Calculated properties

Task: estimate the PBEsol+DMFT result for VTi2SiC4 (space group P3m1).
Answer: highest long-lived on-site d-electron moment in the paramagnetic (PM) phase 0.125 Bohr magnetons, largest instantaneous d-shell magnetic moment 1.657 Bohr magnetons and quasiparticle mass enhancement 1.113

Q: What does DFT (PBEsol) give for Ti2NbCu6 (space group P6/mmm)?
A: The bulk elastic modulus is 166 GPa.

Task: estimate the HSE06 hybrid DFT result for Al2BPAs2 (space group P3m1).
Answer: calculated band gap 1.13 eV

Q: What does WC give for VW (space group Fd-3m) (-0.75% biaxial strain in the (111) plane)?
A: The calculated band gap is 0.00 eV.

Task: estimate the HISS result for Zn3Al (space group C2/m) (+1% biaxial strain in the (010) plane) (remark: doubtful: the k-mesh, or the interpolation on it, may be too coarse).
Answer: V/N 15.5 Å³/atom

Task: estimate the r2SCAN meta-GGA result for La2PtSn3 (space group Imm2).
Answer: density of states N(E) averaged over approximately EF ± 0.2 eV 0.489 states/eV per atom

Q: What does MS1 give for MgCu2Sn (space group P4/mmm) (remark: doubtful)?
A: The Fermi-surface average of vF is 10.70 10⁵ m/s.

Task: estimate the DFT (PBEsol) result for sodium ozonide (space group P2_1) (at 5 GPa) (remark: without LO-TO splitting).
Answer: highest Γ-point phonon frequency 1079 cm⁻¹